r²SCAN+rVV10 predicts that C4H10O (space group P1) has a bulk modulus of 12 GPa. r2SCAN gives SrTiO3 (space group Imma) an electron density of states mass of 2.3 m_e, an effective density of conduction states at 300 K of 8.6e+19 per cm³, a distance to the next conduction band of 0.00 eV, a hole mass of 1.9 m_e, a hole density of states mass of 4.8 m_e and an effective density of valence states at 300 K of 2.6e+20 per cm³.